HISS run on intermetallic Co5Ag3 [Cmmm, orthorhombic] finished: calculated band gap E_g = 0.00 eV
HSE06 run on titanium copper silicide Ti3Cu4Si2 [P-62m, hexagonal] finished: calculated band gap E_g = 0.00 eV